Calculated properties

formula, space group, method, remark, B/G, longitudinal sound velocity [km/s], shear-wave speed c_s [km/s], Debye velocity [km/s], θ_Debye [K], minimum phonon thermal conductivity [W/m-K]
Ga2Cu4MnTi, No. 123, DFT (r2SCAN), "metallic, and in good metals electrons carry most of the heat", 3.12, 5.02, 2.38, 2.68, 338, 0.98
ZnIr5Ti6, No. 12, DFT (r2SCAN), "metallic, and in good metals electrons carry most of the heat", 2.87, 5.12, 2.50, 2.80, 339, 0.93
Ag5YCa4, No. 123, DFT (r2SCAN), "metallic, and in good metals electrons carry most of the heat", 2.48, 3.59, 1.84, 2.06, 210, 0.48
RbAmO5C, No. 194, DFT (r2SCAN), -, 1.77, 3.25, 1.84, 2.05, 247, 0.63
InRhCa2, No. 8, r2SCAN+rVV10, "metallic, and in good metals electrons carry most of the heat", 2.41, 3.01, 1.55, 1.74, 174, 0.38
Zn3RuNb2, No. 194, DFT (r2SCAN), "metallic, and in good metals electrons carry most of the heat", 2.30, 5.58, 2.93, 3.27, 396, 1.0
Sr2SnBiN, P4/mmm, r2SCAN+rVV10, "metallic, and in good metals electrons carry most of the heat", 1.65, 3.88, 2.25, 2.49, 251, 0.53
Rb2Li3AlO4, Ibam, DFT (r2SCAN), -, 1.79, 5.13, 2.90, 3.22, 406, 1.1